Calculated properties

Formula; System; Theory; Remark; Result
B segregant at the O-terminated Mo(110)/SiO2(0001) coincidence interface (SiO2 as α-quartz); lowest-energy interstitial site, 1 solute per 1.19 nm², 17:6 surface-cell coincidence, twist 4.7°, SiO2 strain -0.9% and -4.3%; r²SCAN; "not checked against measurements; an idealized interface, with no sites tried inside the SiO2; the partner has distorted"; segregation energy from an interstitial site in bulk Mo (negative if bound) -1.91 eV
B at the Mo(110)/TiN(111) coincidence interface with N-terminated TiN; solute coverage 1 atom per 0.98 nm², 14:13 coincidence cell, 0.8° rotation, TiN strained 0.2% and -2.7%; RPBE; "not checked against measurements; an idealized interface, with no sites tried inside the TiN"; segregation energy from an interstitial site in bulk Mo (negative if bound) (most stable site) -1.45 eV
C at a Σ = 19 (116)[1-10] symmetric tilt GB in body-centred cubic Mo; solute in its most stable interstitial site, area per solute 0.61 nm²; r²SCAN; this method missed its lab check; segregation energy from an interstitial site in bulk Mo (negative if bound) -2.50 eV
interfacial C in the Mo(110)/Si3N4(0001) coincidence interface (beta polymorph of Si3N4); solute coverage 1 atom per 1.05 nm², 15:2 coincidence cell, 19.5° rotation, Si3N4 strained 3.6% and 1.5%; RPBE; "not checked against measurements; an idealized interface, with no sites tried inside the Si3N4"; segregation energy from an interstitial site in bulk Mo (negative if bound) (most stable site) -1.52 eV
B at the Mo(110)/bcc Ta(110) coincidence interface; interstitial solute at its most stable position, 0.63 nm² of interface per solute, lattices rotated 19.5° and matched at 9:8 surface cells, imposed tantalum strains 1.1% and 1.1%; r²SCAN; "not checked against measurements; an idealized interface, with no sites tried inside the Ta; an atom of the conductor has entered the other material"; segregation energy from an interstitial site in bulk Mo (negative if bound) -0.90 eV
B at the coincidence interface of Mo(110) with Ta-terminated WC-type TaN(0001); most stable interstitial site, one solute atom per 1.05 nm², matched at 15:14 surface cells, rotated by 0.4°, TaN strained by 1.4% and -0.7%; r²SCAN; "not checked against measurements; an idealized interface, with no sites tried inside the TaN"; segregation energy from an interstitial site in bulk Mo (negative if bound) -2.00 eV
C at the Mo(110)/α-Al2O3(0001) coincidence interface with Al-terminated α-Al2O3; solute coverage 1 atom per 0.77 nm², 11:4 coincidence cell, 7.1° rotation, Al2O3 strained 2.4% and -3.9%; r²SCAN; "not checked against measurements; an idealized interface, with no sites tried inside the Al2O3; the cell's two interfaces act on each other across the thin layer"; segregation energy from an interstitial site in bulk Mo (negative if bound) (most stable site) -2.00 eV
C at the coincidence-site interface formed by Mo(110) and 3C-SiC(111) with Si termination; solute coverage 1 atom per 0.84 nm², 6:5 coincidence cell, 19.5° rotation, SiC strained 2.3% and 0.2%; RPBE; "not checked against measurements; an idealized interface, with no sites tried inside the SiC"; segregation energy from an interstitial site in bulk Mo (negative if bound) (most stable site) -1.40 eV
C at the Mo(110)/Ti(0001) coincidence interface; areal solute density 1/1.05 nm⁻², commensurate 15:14 surface cells, θ = 0.4°, ε(Ti) = 1.4%, -0.6%; RPBE; "not checked against measurements; an idealized interface, with no sites tried inside the Ti; the partner has distorted"; segregation energy from an interstitial site in bulk Mo (negative if bound) (most stable site) -2.42 eV
C at the coincidence interface of Mo(110) with N-terminated wurtzite AlN(000-1); substituting on the most compressed Mo site, one solute atom per 0.84 nm², matched at 6:5 surface cells, rotated by 19.5°, AlN strained by 1.4% and -0.6%; r²SCAN; "not checked against measurements; an idealized interface, with no sites tried inside the AlN; the solute relaxes over 1 Å off that site"; segregation energy from an interstitial site in bulk Mo (negative if bound) -1.12 eV
B at the Mo(110)/Ru(0001) coincidence interface; areal solute density 1/1.05 nm⁻², commensurate 15:16 surface cells, θ = 24.7°, ε(Ru) = 3%, 0.9%; r²SCAN; "not checked against measurements; an idealized interface, with no sites tried inside the Ru"; segregation energy from an interstitial site in bulk Mo (negative if bound) (most stable site) -1.99 eV